DFT results

compound; case; theory; remark; E_a,fwd [eV]; backward barrier [eV]
vacant O site near the interface of SiO2 on the (001) surface of Si0.75Ge0.25 strained to Si; 0.1 Å into the amorphous SiO2 from interface 1, total charge +1, reaction: Si-H-Si → Si-Si + H on a nearby anion; HISS; "one path at one site in one model; more than one step, with one saddle converged; not checked against measurements"; 2.07; 1.26